crystal & case & functional & remark & result \\
\hline
clean monoclinic ZrO$_{2}$($\bar{1}$11) & ordered monolayer of the phosphonic acid C6H2F5O3P (R-PO(OH)2 → RPO3H* + H*, R = pentafluorophenyl, H* on a surface anion) & r2SCAN+rVV10 on rev-vdW-DF2 geometries & not checked against measurements; a small difference, which magnifies errors; at one density or more, protons moved, so the layer isn't quite the equation's product & reaction energy per added molecule (on going from 2.25 to 3.38 per nm², negative if favourable) -3.0 eV \\
clean monoclinic HfO$_{2}$(001) & ordered monolayer of the carboxylic acid C7HF5O2 (R-COOH → RCOO* + H*, R = pentafluorophenyl, H* on a surface anion), coverage 3.79 molecules nm⁻², 2 per surface cell & optB88-vdW on rev-vdW-DF2 geometries & this kind of calculation missed its lab check; such changes were mostly too negative; the surface may rebuild to a lower form; includes a rearrangement of the surface & change in work function on coating (the step in the vacuum level, with no band bending) -0.84 eV \\
regular Si atom (as a self-trapping site) near the interface of HfO2/SiO2 on Si(110) & 0.9 Å into the amorphous SiO2 from interface 2, the first interface of SiO2 with HfO2, at a site bonded to 4 O & TASK & one site in one model; shallow levels aren't counted & stable charge across the gap of Si 0.00 e \\
the reaction Al(N(CH3)2)F* → AlF* + N(CH3)2* on Al-terminated D023-ZrAl3(110) & - & optB88-vdW//rev-vdW-DF2 & this method puts whole depositions too far uphill & reaction energy (each species adsorbed separately) 0.20 eV \\
the reactant complex of the gas-phase protolysis Cu(P(CH3)3)(acac) + HCOOH → Cu(P(CH3)3)(HCOO) + Hacac & singlet; Hacac: acetylacetone (enol), acac: acetylacetonate & ωB97M-V//ωB97X-D3(BJ) & not checked against measurements & enthalpy at 298 K relative to the separated reactants -64.7 kJ/mol \\
α-cristobalite SiO$_{2}$(101) at a hydroxyl coverage of 4.9 nm⁻² (one OH per silanol Si) & reaction Si-O-H* + ZrCl4 → Si-O-ZrCl3* + HCl (next cycle's ligand exchange; following O-H* + SiCl4 → O-SiCl3* + HCl and then O-SiCl3* + H2O → O-SiCl2(OH)* + HCl and then O-SiCl2(OH)* + H2O → O-SiCl(OH)2* + HCl and then O-SiCl(OH)2* + H2O → O-Si(OH)3* + HCl; the grafted Si is bonded to one O of the surface), lateral cell size 1.63 nm² & r2SCAN+rVV10 & - & zero-point correction to the activation barrier (from the adsorbed state) -0.13 eV; zero-point correction to the transition-state energy (relative to the separated reactants) -0.11 eV; zero-point correction to the adsorption energy before reaction 0.02 eV; zero-point correction to the reaction energy (from the separated reactants to the separated products) -0.13 eV \\
Sc at the bcc Mo Σ13 (431)[$\bar{1}$11] symmetric tilt boundary & substituted for the most compressed Mo atom, one solute atom per 1.01 nm² of grain boundary & r2SCAN & this method missed its lab check & segregation energy from a substitutional site in bulk Mo (negative if bound) 0.54 eV \\
pristine Ru(0001) & band of the Ru-C stretch of CH bonded to two C and Ru (mixed with the skeletal bend at CH bonded to two C and Ru; one mode per cell) at the reacting site before the step C5H5* → C5H4* + H* (earlier: Cp is adsorbed alone), A$_{cell}$ = 1.0 nm² & rev-vdW-DF2 & - & mean length of the stretching bonds 2.180 Å \\